Computed values

Crystal & Symmetry & Method & Result \\
\hline
orthorhombic PtCoMo$_{2}$ & Pmmm, no. 47 & r²SCAN & bandgap calculated with spin–orbit coupling (SOC) 0.00 eV \\
hexagonal Ga$_{3}$PtSc$_{3}$Ge$_{2}$ & P$\bar{6}$2m, no. 189 & r²SCAN & V/N 17 Å3/atom \\